Computed values

DFT-r2SCAN gives Cu₂ZnSnS₃Se (P1, #1) (uniaxially strained by +1.2% along [010]) an energy relative to the unstrained cell of 0.532 meV/atom and a uniaxial stress, positive in tension of 0.643 GPa.